Mo4S3Se4Te (Pm) by DFT-LDA (remark: doubtful) → mean electron effective mass 0.77 electron masses